reduced-density amorphous InGaZnO₄ (ρ = 5.24 g cm⁻³), Zn atom (neighbours O at 1.88, 1.89 and 1.91 Å; nearest metal Ga at 3.02 Å; 2.06 Å from the defect) at an O vacancy (charge +1; the missing O was bonded to 2 Ga and 1 Zn; nearest metals Ga at 1.8 Å, Zn at 2.1 Å, Ga at 2.5 Å, In at 3.4 Å and In at 3.7 Å) by LAK on r2SCAN geometries (remark: not checked against measurements; a learned potential made the glass; the isotropic part lacks core polarization; this form is never the stable one in HSE06) -> ⁶⁷Zn isotropic hyperfine parameter A_iso -3.0 MHz, smallest-magnitude principal value of the ⁶⁷Zn hyperfine tensor 5.0 MHz, ⁶⁷Zn hyperfine coupling Ayy (intermediate-magnitude principal value) -6.1 MHz, largest-magnitude principal value of the ⁶⁷Zn hyperfine tensor -7.9 MHz
a-GaZnO (Ga:Zn = 2:1), Zn atom (neighbours O at 1.93, 1.94 and 2.03 Å; nearest metal Ga at 2.64 Å; 3.05 Å from the defect) at an O vacancy holding one H (charge 0; as H on metal; the missing O was bonded to 2 Ga and 1 Zn; nearest metals Ga at 1.9 Å, Ga at 2.0 Å, Zn at 2.1 Å, Ga at 2.6 Å and Zn at 3.1 Å) by HSE06 on r2SCAN geometries (remark: not checked against measurements; a learned potential made the glass; the isotropic part lacks core polarization; this form is never the stable one in HSE06) -> ⁶⁷Zn isotropic hyperfine parameter A_iso 184 MHz, smallest-magnitude principal value of the ⁶⁷Zn hyperfine tensor 172 MHz, ⁶⁷Zn hyperfine coupling Ayy (intermediate-magnitude principal value) 176 MHz, largest-magnitude principal value of the ⁶⁷Zn hyperfine tensor 204 MHz
a-GaZnO (Ga:Zn = 5:1), Zn atom (neighbours O at 1.92, 1.97, 2.03, 2.10 and 2.37 Å; nearest metal Zn at 3.00 Å; 4.25 Å from the defect) at an O vacancy holding two H (charge +1; as unbonded H and H on metal; the missing O was bonded to 3 Ga; nearest metals Ga at 1.7 Å, Ga at 2.1 Å, Ga at 2.5 Å, Ga at 3.0 Å and Ga at 3.4 Å) by LAK on r2SCAN geometries (remark: a learned potential made the glass; the isotropic part lacks core polarization; this form is never the stable one in HSE06) -> ⁶⁷Zn isotropic hyperfine parameter A_iso 6.0 MHz, smallest-magnitude principal value of the ⁶⁷Zn hyperfine tensor 5.3 MHz, ⁶⁷Zn hyperfine coupling Ayy (intermediate-magnitude principal value) 5.6 MHz, largest-magnitude principal value of the ⁶⁷Zn hyperfine tensor 7.1 MHz
amorphous In-Ga-Zn-O (In:Ga:Zn = 1:1:4), Zn atom (neighbours O at 2.00, 2.00, 2.03 and 2.05 Å; H at 1.76 Å; nearest metal Zn at 2.99 Å; 1.76 Å from the defect) at interstitial H (charge 0; as H on metal; nearest metals Zn at 1.8 Å, Zn at 1.9 Å, Zn at 2.9 Å, Zn at 2.9 Å and Ga at 3.2 Å) by r²SCAN (remark: a learned potential made the glass; the isotropic part lacks core polarization; this form is never the stable one in HSE06) -> ⁶⁷Zn isotropic hyperfine parameter A_iso -49.0 MHz, smallest-magnitude principal value of the ⁶⁷Zn hyperfine tensor -35.1 MHz, ⁶⁷Zn hyperfine coupling Ayy (intermediate-magnitude principal value) -48.3 MHz, largest-magnitude principal value of the ⁶⁷Zn hyperfine tensor -63.5 MHz